compound & symmetry & case & theory & computed band gap [eV] & expt. \\
\hline
(001)-oriented Ti$_2$Ag surface & #139 & thickness t = 12.1 Å & DFT (PBEsol) & 0.00 & - \\
(010)-oriented cotunnite-type CaF$_2$ surface & - & thickness t = 3.6 Å & DFT (PBEsol) & 7.65 & bulk CaF2 (fluorite, Fm-3m): band gap 12.0 eV \\
AlBAs$_2$ & - & (11$\bar{2}$0) thin film, slab thickness ca. 9 Å, Miller indices {110} referred to the underlying cubic lattice & HSE06 hybrid DFT & 1.07 & - \\
HfTiSi2 & P21/m & (110) surface, 15.1 Å film & DFT (PBEsol) & 0.00 & - \\